Q: What does SevenNet-0 (machine-learned potential) give for Al2In2BP5 in Cm (remark: doubtful: the cell and its end members may not have kept one structure)?
A: The energy of mixing ΔE_mix (reference states: In₄BP₅ and Al₄BP₅, both in space group Cm) is -4.401 meV per atom.

Task: estimate the SevenNet-0 (machine-learned potential) result for In₃AlBP₅ in Cm (remark: doubtful: the cell and its end members may not have kept one structure).
Answer: energy of mixing ΔE_mix (reference states: In₄BP₅ and Al₄BP₅, both in space group Cm) -1.193 meV per atom